Computed values

- AgRuGa in Pmmm: PBEsol+DMFT largest lasting moment of a d shell in the paramagnet 0.144 μB, largest instantaneous moment of a d shell 1.468 μB, mass enhancement of the quasiparticles 1.202
- fluorite-type cobalt disilicide, +6.75% shear strain between [110] and [001]: PBEsol+DMFT largest lasting moment of a d shell in the paramagnet 0.061 μB, largest instantaneous moment of a d shell 1.271 μB, mass enhancement of the quasiparticles 1.102